Task: estimate the DFT-r2SCAN result for a Ga atom (bonded to 4 O at 1.77 to 1.90 Å) in amorphous InGaZnO4 of low density (5.24 g/cm³) (defect-free, quenched sample 2) (remark: such values missed their lab check; a learned potential made the glass).
Answer: C_Q (e²qQ/h) of ⁷¹Ga -24.1 MHz and EFG asymmetry parameter η 0.39